Ag2Se [Cmcm] was studied in r²SCAN+D4, where its total magnetic moment per atom equals 0.00 Bohr magnetons per atom. W₂ReCN₂ [P4/mmm] was studied in DFT (r2SCAN), where its total magnetic moment per atom equals 0.00 Bohr magnetons per atom. HgCdAsI [P2/m] was studied in r²SCAN+rVV10, where its total magnetic moment per atom equals 0.00 Bohr magnetons per atom. Within DFT-PBE, Cu₄FeS₅ [Cmc2₁] is found to have a total magnetic moment per atom of 0.00 Bohr magnetons per atom. Sc2Ni2Pb [Cmmm] was studied in DFT (r2SCAN), where its total magnetic moment per atom equals 0.00 Bohr magnetons per atom. Within DFT (r2SCAN), cubic cesium lead chloride [Pm3̄m] is found to have a total magnetic moment per atom of 0.00 Bohr magnetons per atom. Rb2Fe4Se3S3 [Pm] was studied in hybrid DFT (HSE06), where its total magnetic moment per atom equals 0.00 Bohr magnetons per atom. Sr₂HfReO₆ [P6̄2c] was studied in DFT (r2SCAN), where its total magnetic moment per atom equals 0.00 Bohr magnetons per atom. Within r²SCAN+rVV10, CdMnI4 [I-4] is found to have a total magnetic moment per atom of 0.00 Bohr magnetons per atom. Within DFT-PBE, Tl₄Te₃S₈ [R32] is found to have a total magnetic moment per atom of 0.00 Bohr magnetons per atom. Within DFT (r2SCAN), KB₂F₇ [Pa3̄] is found to have a total magnetic moment per atom of 0.00 Bohr magnetons per atom. KAs4O6F [C2/m] was studied in r²SCAN+rVV10, where its total magnetic moment per atom equals 0.00 Bohr magnetons per atom. VMoF₆ [R3] was studied in r²SCAN+U, where its total magnetic moment per atom equals 0.00 Bohr magnetons per atom. cobalt disilicide [Pnma] was studied in DFT (r2SCAN), where its total magnetic moment per atom equals 0.00 Bohr magnetons per atom. VMo2C2 [R-3m] was studied in DFT (r2SCAN), where its total magnetic moment per atom equals 0.00 Bohr magnetons per atom. Within DFT (r2SCAN), MnCoB [Cmcm] is found to have a total magnetic moment per atom of 1.48 Bohr magnetons per atom. Within r²SCAN+U, CuV2O6 [P-1] (remark: the magnetic order is undecided) is found to have a total magnetic moment per atom of 0.00 Bohr magnetons per atom. WSi₂N₄ [P6₃/mmc] was studied in DFT-PBE, where its total magnetic moment per atom equals 0.00 Bohr magnetons per atom. NaIrSn₃ [P3₁21] was studied in DFT-PBE, where its total magnetic moment per atom equals 0.00 Bohr magnetons per atom. Within DFT (r2SCAN), CdZnS2 [I-42d] is found to have a total magnetic moment per atom of 0.00 Bohr magnetons per atom. Within DFT-PBE, Cs₇Na₅Se₄ [F4̄3m] is found to have a total magnetic moment per atom of 0.00 Bohr magnetons per atom. CoCr₂O₇ [C2] was studied in DFT-PBE, where its total magnetic moment per atom equals 0.00 Bohr magnetons per atom. Within r²SCAN+U, VSiF₆ [P312] is found to have a total magnetic moment per atom of 0.00 Bohr magnetons per atom. sodium yttrium carbonate [R3̄] was studied in DFT (r2SCAN), where its total magnetic moment per atom equals 0.00 Bohr magnetons per atom. Within r²SCAN+rVV10, CaRu2P2 [I4/mmm] is found to have a total magnetic moment per atom of 0.00 Bohr magnetons per atom. Hf₂Co₂Sn [P4/mbm] was studied in DFT (r2SCAN), where its total magnetic moment per atom equals 0.00 Bohr magnetons per atom. Within DFT (r2SCAN), NiZn₂ [Pnma] is found to have a total magnetic moment per atom of 0.00 Bohr magnetons per atom. aphthitalite (tripotassium sodium disulfate) was studied in DFT (r2SCAN), where its total magnetic moment per atom equals 0.00 Bohr magnetons per atom. Within DFT-PBE, LaMgPd₂ [Fm3̄m] is found to have a total magnetic moment per atom of 0.00 Bohr magnetons per atom. Within DFT (r2SCAN), NaMgP [P63/mmc] is found to have a total magnetic moment per atom of 0.00 Bohr magnetons per atom. Within DFT (r2SCAN), Na₂RuTaO₆ [P2₁/m] is found to have a total magnetic moment per atom of 0.00 Bohr magnetons per atom. Within DFT (r2SCAN), CaIn2S4 [R-3m] is found to have a total magnetic moment per atom of 0.00 Bohr magnetons per atom.